First-principles data

formula & space group & system & functional & remark & b(⁹¹Zr) (axial hf coupling, A∥ = a + 2b) [MHz] \\
\hline
HfZrO$_4$ (hafnium zirconate) & Pc & W at the Hf position neighboring Al at the Hf position, polar orthorhombic phase, Hf and Zr in alternate (001) planes, charge 0, spin 1/2, about C1 symmetry, nucleus: Zr with 7 O at 2.01 to 2.35 Å, 3.46 Å from the atom with the most spin & hybrid DFT (HSE06) & hardly checked against measurements for such a metal; the isotropic part lacks core polarization & 0.43 \\